gas-phase formation of MoO2(OOH)Br and HBr from MoO2Br2 and H2O2 by protonolysis / transition-state theory with Eckart tunneling on ωB97M-V//ωB97X-D3(BJ) (remark: this method missed its lab check on rates) / log10 of the fraction of collisions leading to reaction at 100 °C (high-pressure limit) -11.6 / log10 of the fraction of collisions leading to reaction at 200 °C (high-pressure limit) -10.3 / log10 of the fraction of collisions leading to reaction at 300 °C (high-pressure limit) -9.5 / log10 of the fraction of collisions leading to reaction at 400 °C (high-pressure limit) -8.9
the reaction cyclo[C(CH2CH3)(SiH2)CHCHCHCH]* → cyclo[C(CH2CH3)(SiH)CHCHCHCH]* + H* on Ru/Si-terminated CsCl-type RuSi(110) / RPBE//rev-vdW-DF2 / activation energy from the adsorbed reactant 0.55 eV
surface-hydroxylated (0001) α-Al2O3 (areal density of bridging OH = 15.3 nm⁻²), N atom (in C6H16HfN2; bonded to 2 C and Hf; accepting an H bond from O; one of 2 alike) of the adsorbed product of the step O-H* + O-Hf(NEtMe)3* → (O)2Hf(NEtMe)2* + HNEtMe (earlier: Hf(NEtMe)4 binds at O-H and loses NEtMe as HNEtMe), coverage 0.73 per nm² / r²SCAN ΔSCF on r²SCAN+rVV10 geometries (remark: not checked against measurements; the product may have lower forms) / XPS chemical shift of N 1s referenced to N bonded to 2 C and one Hf in TEMAHf vapor -1.26 eV / nitrogen 1s chemical shift (initial-state part only) vs. N bonded to 2 C and Hf in gas-phase tetrakis(ethylmethylamino)hafnium -0.67 eV / N 1s final-state shift vs. N bonded to 2 C and Hf in TEMAHf vapor -0.59 eV
β-silicon nitride, Ge_Si, charge -1, spin 1/2, about Cs symmetry, nucleus: N with 3 Si at 1.74 Å, 3.0 Å from the atom with the most spin / r²SCAN on HSE06 geometries (remark: this charge is never the stable one; in a test radical the isotropic part was over 25% off the all-electron value) / a_iso(¹⁴N) 5.05 MHz / ¹⁴N dipolar HFCC A_dip (A∥ = A_iso + 2A_dip) 0.92 MHz
amorphous MoO3 with 4.1 OH per nm² (a model of molybdenum's native oxide), carrying the product of O-H* + MoO2Cl2 → O-MoO2Cl* + HCl, reaction MoO2Cl* + H2 → (MoO2Cl·H2)* (with its H-H bond parted), 1.46 nm² cell / r²SCAN+rVV10 (remark: not checked against measurements; a structure isn't fully relaxed; one patch of a glass that a learned potential made; the path was followed in a higher electronic state; the precursor's own reaction is doubtful) / activation barrier from the adsorbed state 1.69 eV / transition-state energy referenced to the reactants at infinite separation 1.65 eV
Zn at the Ru(0001)/Si-terminated 3C-SiC(111) coincidence interface, one solute atom per 0.76 nm², matched at 4:3 surface cells, rotated by 30°, SiC strained by 1.4% and 1.4% / r2SCAN (remark: not checked against measurements; an idealized interface, with no sites tried inside the SiC; includes a transfer of charge that parted faces wouldn't have) / free-surface segregation energy of a solute from a substitutional site in bulk Ru to the SiC fracture surface (negative if bound) -1.16 eV
(2×1)-reconstructed Si(100) surface with each dimer atom capped by one F, Cl atom (bonded to Mo; one of 2 alike) of intact adsorbed MoO2Cl2, coverage 0.85 per nm² / r²SCAN on r²SCAN+rVV10 geometries (remark: a bond of the surface opens) / initial-state Bader charge of Cl (no core hole) -0.44 e
single Cr atom on freestanding pristine monolayer SnS2 in the 1T phase / RPBE on r²SCAN+rVV10 geometries (remark: the same calculation in r2SCAN+rVV10 missed its lab check) / E_b at the lowest-energy site, relative to the free atom (positive = bound) 2.92 eV / transition-state energy relative to the isolated atom, for passage through the sheet -0.53 eV
M-phase (P21/c) ZrO2 (010) film with 6 layers of metal ions and vacuum on both sides, with 1 NH3 taken up on each face per 27 Å² cell / HSE06 on r²SCAN+rVV10 geometries (remark: not checked against measurements; sensitive to the arrangement of H; the k-mesh can miss a band edge) / χ (bulk CBM, two-surface average) 2.16 eV
wurtzite ZnO with Hf on 4.17% of the cation sites and compensating vacancies on 4.17% of the cation sites, stress-free, one quasi-random Zn44Hf2O48 cell / LDA (remark: not checked against measurements) / piezoelectrically stiffened longitudinal sound velocity along the c axis 5.63 km s⁻¹
SiC (polytype 3C, space group F-43m, dopant Sb, Si-site dopant occupancy 6.25%, concentration 3.0×10²¹ cm⁻³), periodic array of neutral dopants, at the undoped r2SCAN lattice, no spin-orbit coupling / HSE06 on r²SCAN geometries (remark: not checked against measurements) / ΔE_VBM (doped minus undoped, host cores aligned) -0.121 eV / unfolded weight at the valence band edge E_v 97 % / VBM weight on Sb 3.4 % / host-core-aligned shift of the conduction band minimum (CBM) with doping -0.237 eV / retained spectral weight at the conduction band minimum (CBM) 98 % / Sb-projected weight of the conduction-band edge 14 %
the gas-phase reaction AlMe2(iPr) → AlMe2 + iPr / a collision-limit estimate on ωB97M(2)//PBE0-D3(BJ) (remark: not checked against measurements) / upper limit of log10 k∞ (k∞ in s⁻¹) at 200 °C -15.1 / upper limit of log10 k∞ (k∞ in s⁻¹) at 300 °C -9.2 / upper limit of log10 k∞ (k∞ in s⁻¹) at 400 °C -5.1